According to r²SCAN, ScPtSi2 (Pnma) has a density of 7.25 g/cm³, an energy above competing phases of 50 meV/atom, a cohesive energy of 5.66 eV/atom and a states at Fermi level of 0.37 per eV per atom. According to r²SCAN, Au7Ag (Fm-3m) has a density of 17.57 g/cm³, an energy above competing phases of 1 meV/atom, a cohesive energy of 3.35 eV/atom and a states at Fermi level of 0.25 per eV per atom. According to r²SCAN, NiSb2O6 (P42/mnm) has a density of 6.60 g/cm³, an energy above competing phases of -131 meV/atom and a cohesive energy of 4.50 eV/atom. According to r²SCAN, Co2V2O7 (cobalt(II) pyrovanadate) (P2_1/c) has a density of 4.37 g/cm³, an energy above competing phases of -8 meV/atom and a cohesive energy of 5.60 eV/atom.